The (110) facet of Fr3FeF6 (Fm-3m) (6.8 Å thick) was studied in r2SCAN+rVV10, where its E_surf equals 0.27 J/m2. Within PET-OMat-S+D3(BJ) (machine-learned potential), neutral Va_{Zr} in Li2MgZrSe4 (P2/m) (supercell size: 32 atoms, reference: pure elements) is found to have an energy of formation of 7.24 eV. SnGe2Si2 (P1) was studied in DFT (r2SCAN), where its hole effective mass (harmonic mean over directions) equals 0.117 m_0 and its enthalpy of mixing ΔH_mix from the Imm2 end members Ge3Si2 and Sn3Si2 equals 24.55 meV atom⁻¹. Within DFT (r2SCAN), Mo_{Y} in Y3ScO6 (R-3) (1 in every 12 substituted) (remark: doubtful: two programs disagree under PBEsol) is found to have a largest local magnetic moment (spin contribution) of 1.975 Bohr magnetons.